Computed values

MnFe3Al4 (P4/mmm), Cr substituting for Fe (site 2 of 2), 1 in 12 by BEEF-vdW (remark: doubtful: it includes the strain energy of another functional's geometry) -> substitution energy E$_{sub}$ 0.51 eV
Zn$_2$Sc (P6$_3$/mmc), Zn-site Mg (6-fold site), 1/24 substitution by GGA-PBEsol -> substitution energy E$_{sub}$ 0.73 eV
ordered PbS$_{0.5}$Se$_{0.5}$ (P4mm), S-site N, 1/8 substitution by GGA-PBEsol (remark: doubtful) -> substitution energy E$_{sub}$ 3.27 eV
Al$_3$ZnCa$_3$Ge$_2$ (P31m), Ge-site Cu, 1/6 substitution by MACE-MPA-0 (machine-learned potential) -> substitution energy E$_{sub}$ 0.83 eV
GaPdHf$_4$ (P4/mcc), Pd-site Pt, 1/4 substitution by HSE06 -> substitution energy E$_{sub}$ -0.97 eV
Mo$_2$CSi (P$\bar{6}$m2), Mo-site vanadium, 1/18 substitution by r²SCAN -> substitution energy E$_{sub}$ -0.25 eV
In$_2$LaKCl$_6$ (R3), Cl-site Br (site 2 of 2), 1/18 substitution by GGA-PBEsol -> substitution energy E$_{sub}$ 0.33 eV
Au$_2$Nb (P6/mmm), Nb-site W, 1/9 substitution by HSE06 (remark: doubtful) -> substitution energy E$_{sub}$ 2.17 eV
SnGa$_2$Sc$_5$ (Fmmm), Sn-site Pb, 1/4 substitution by r2SCAN+rVV10 -> substitution energy E$_{sub}$ 0.40 eV
Al$_5$RhMoW (P4/mmm), Al-site Cd (next to 6 Al, 2 Mo, 2 Rh and 2 W), 1/20 substitution by HSE06 -> substitution energy E$_{sub}$ 1.69 eV
Cd3Zn2SeTe4 (F222), Br substituting for Te (next to 2 Cd and 2 Zn), 1 in 12 by r2SCAN+SOC (remark: doubtful: it includes the strain energy of another functional's geometry) -> substitution energy E$_{sub}$ 0.77 eV
GaZnCuSe$_3$ (Cm), Zn-site Cd, 1/6 substitution by rev-vdW-DF2 (remark: doubtful: it includes the strain energy of another functional's geometry) -> substitution energy E$_{sub}$ 0.34 eV
PbB$_4$O$_7$ (Pmn2$_1$), O-site S (site 1 of 4), 1/28 substitution by MACE-MPA-0 (machine-learned potential) -> substitution energy E$_{sub}$ 4.76 eV
ordered Ge$_{1.5}$Si$_{1.5}$C$_2$ (Imm2), Ge-site Ga (site 1 of 3), 1/15 substitution by GGA-PBEsol (remark: doubtful: it relaxed to a cell whose proportions differ from the given one's by over 8%) -> substitution energy E$_{sub}$ -0.79 eV
OsZrAs (P31m), As-site Al (next to 6 Os and 3 Zr), 1/9 substitution by r²SCAN -> substitution energy E$_{sub}$ -0.94 eV
Hf5GaSb3 (P63/mcm), Sn substituting for Sb, 1 in 12 by HSE06 -> substitution energy E$_{sub}$ 0.11 eV
A15 SnTa$_3$, Sn-site Ni, 1/8 substitution by r²SCAN -> substitution energy E$_{sub}$ 1.00 eV
Ta3TiV2C6 (P3m1), Si substituting for C (site 2 of 6), 1 in 24 by PET-OMAD-S (machine-learned potential) -> substitution energy E$_{sub}$ 3.55 eV
Hg$_4$SiSe$_6$ (Cc), Si-site Al, 1/4 substitution by LDA (remark: doubtful: it includes the strain energy of another functional's geometry) -> substitution energy E$_{sub}$ -0.07 eV
AlFe$_2$Mo (Fm$\bar{3}$m), Mo-site Pb, 1/8 substitution by LDA (remark: not the ground state; doubtful: it includes the strain energy of another functional's geometry) -> substitution energy E$_{sub}$ 1.80 eV
WP2 (C2/m), Al substituting for W, 1 in 12 by GGA-PBEsol -> substitution energy E$_{sub}$ 1.67 eV
Cu$_2$AgPS$_4$ (Pmn2$_1$), S-site Br (site 1 of 3), 1/16 substitution by mBEEF (remark: doubtful: it includes the strain energy of another functional's geometry) -> substitution energy E$_{sub}$ 0.90 eV
Cu2HgSnTe4 (I-42m), Mo substituting for Hg, 1 in 4 by SevenNet-0 (machine-learned potential) -> substitution energy E$_{sub}$ 1.52 eV
beta-Y2Si2O7 (C2/m), Mo substituting for Si, 1 in 6 by r²SCAN -> substitution energy E$_{sub}$ 4.71 eV
ordered Ge$_{0.75}$Si$_{0.25}$ (P3m1), Si-site N (site 1 of 4), 1/12 substitution by HSE06 (remark: doubtful: it includes the strain energy of another functional's geometry) -> substitution energy E$_{sub}$ 2.54 eV
KGeH$_3$ (P2$_1$/m), Ge-site Sb, 1/6 substitution by r²SCAN -> substitution energy E$_{sub}$ 1.70 eV
SrPt4As6 (C2/c), S substituting for As (site 1 of 3), 1 in 24 by r2SCAN+SOC (remark: doubtful: it includes the strain energy of another functional's geometry) -> substitution energy E$_{sub}$ 0.60 eV
PtRb$_4$As$_2$ (R$\bar{3}$m), As-site Te, 1/8 substitution by r2SCAN+SOC (remark: doubtful: it includes the strain energy of another functional's geometry) -> substitution energy E$_{sub}$ -1.33 eV
PtLuAs (P6$_3$/mmc), Pt-site Au, 1/12 substitution by MS1 (remark: doubtful: it includes the strain energy of another functional's geometry) -> substitution energy E$_{sub}$ 0.68 eV
TiNb3B4 (Pmm2), C substituting for B (site 4 of 4), 1 in 16 by r²SCAN -> substitution energy E$_{sub}$ 0.88 eV
YLa$_4$Se$_5$ (I4/mmm), Se-site P (next to 6 La), 1/25 substitution by r²SCAN -> substitution energy E$_{sub}$ 0.39 eV
ordered In$_{0.5}$Al$_{0.5}$P$_{0.375}$As$_{0.625}$ (Cm), In-site Mg (site 2 of 4), 1/8 substitution by MS-PBEl (remark: doubtful: it includes the strain energy of another functional's geometry) -> substitution energy E$_{sub}$ -0.04 eV